Computed values

At the r²SCAN level, Ba₂Sr₃CaMg₂Si₄O₁₆ (space group #6) shows a shortest Si–O distance of 1.60 Å, a shortest Mg–O distance of 2.05 Å, a shortest Ca–O distance of 2.27 Å, a shortest Sr–O distance of 2.36 Å and a shortest Ba–O distance of 2.78 Å.
At the r²SCAN+U level, TlUGeO5 (space group C2/c) shows a shortest Ge–O distance of 1.76 Å, a shortest U–O distance of 2.09 Å and a shortest Tl–O distance of 2.67 Å.